When Co3Ni5Si8 (Pm) (+2% uniaxial strain along [001]) is calculated with DFT-PBE, the a-axis length is 5.276 Å, the lattice parameter b is 3.100 Å, the unit cell dimension c is 11.82 Å, the theoretical density is 5.969 g/cm3, the mean nearest-neighbour (NN) spacing is 2.289 Å and the shortest Co–neighbor distance in the first coordination shell is 2.262 Å.
When SrPbTi2O6 (P4/mmm, no. 123) ((001)-plane biaxial strain: -1%) is calculated with DFT (r2SCAN), the a-axis length is 3.881 Å, the unit cell dimension c is 7.905 Å, the theoretical density is 6.787 g/cm3, the mean nearest-neighbour (NN) spacing is 2.108 Å, the shortest Sr–neighbor distance in the first coordination shell is 2.740 Å and the maximum first-shell bond length around strontium is 2.744 Å.